{"compound": "2H-tungsten ditelluride", "system": "-4.5% biaxial strain in the (0001) plane", "method": "PBE0", "computed smallest direct gap [eV]": 2.151}
{"compound": "NbNa3O8", "space_group": "No. 121", "system": "-2% biaxial strain in the (001) plane", "method": "HSE06@PBE", "remark": "doubtful: the step to a band edge, which was taken from another method's bands, may not hold here", "computed smallest direct gap [eV]": 5.122}
{"compound": "SnTiBa2O6", "space_group": "No. 123", "method": "PBE0", "computed smallest direct gap [eV]": 5.096}
{"compound": "GeSi3O8", "space_group": "C2", "method": "DFT (PBEsol)", "computed smallest direct gap [eV]": 4.600}
{"compound": "Bi4PO4I", "space_group": "No. 12", "method": "DFT (PBE)", "computed smallest direct gap [eV]": 0.439}
{"compound": "SrZrO3", "space_group": "Amm2", "method": "GW (G0W0@PBE)", "computed smallest direct gap [eV]": 5.346}
{"compound": "gamma-copper(I) iodide", "measured": "band gap = 2.95 eV (sphalerite, 298 K, direct)", "method": "B3LYP", "computed smallest direct gap [eV]": 3.075}
{"compound": "AlGa2YN4", "space_group": "No. 6", "system": "-0.8% biaxial strain in the (001) plane", "method": "GLLB-SC", "computed smallest direct gap [eV]": 3.650}